First-principles data

Cs2CuMnCl6 (C2/m) / r2SCANh / net magnetic moment: 0.4 μB/atom
HfZrN (Pmn21) / r²SCAN / net magnetic moment: 0.0 μB/atom
MnSnO3 (R3c) / r²SCAN / net magnetic moment: 0.0 μB/atom
Ni2SbTe (P-6m2) / GGA-PBEsol / net magnetic moment: 0.0 μB/atom
ZrMoO4 (Cmmm) / r²SCAN (remark: the magnetic order is undecided) / net magnetic moment: 0.3 μB/atom
ordered GeTe0.5Se0.5 (R-3m) / r²SCAN / net magnetic moment: 0.0 μB/atom
Ba5B4TeO14 (P4/mnc) / r²SCAN / net magnetic moment: 0.0 μB/atom
rock-salt MnO (Fm-3m) / r2SCAN+U / net magnetic moment: 0.0 μB/atom
rutile GeO2 (P42/mnm) / HSE06 / net magnetic moment: 0.0 μB/atom
Zn2VO4 (P4122) / r2SCAN+rVV10 (remark: the magnetic order is undecided) / net magnetic moment: 0.1 μB/atom
ZnSO4 (Pnma) / r²SCAN / net magnetic moment: 0.0 μB/atom
Tl4SiS4 (Cc) / r²SCAN / net magnetic moment: 0.0 μB/atom
Cs3Mg2H7 (I4/mmm) / r²SCAN / net magnetic moment: 0.0 μB/atom
zircon-type ScPO4 (I41/amd) / r²SCAN / net magnetic moment: 0.0 μB/atom
NbAg2 (P6/mmm) / r²SCAN / net magnetic moment: 0.0 μB/atom
PtThTe2 (P3m1) / rev-vdW-DF2 / net magnetic moment: 0.0 μB/atom
HIO3 (P212121) / r2SCAN+rVV10 / net magnetic moment: 0.0 μB/atom
ThPt2 (I4/mmm) / r²SCAN / net magnetic moment: 0.0 μB/atom
CaLaCoNbO6 (Pc) / HSE06 / net magnetic moment: 0.0 μB/atom
NaBaBO3 (C2/m) / r2SCAN+rVV10 / net magnetic moment: 0.0 μB/atom
Mg7SiN6 (Ibam) / r²SCAN / net magnetic moment: 0.0 μB/atom
Cu3MoSe4 (P-43m) / r2SCAN+rVV10 / net magnetic moment: 0.1 μB/atom
MoO3 (P4/nmm) / r2SCAN+U / net magnetic moment: 0.0 μB/atom
TlAgS (Pnma) / HSE06+D3 / net magnetic moment: 0.0 μB/atom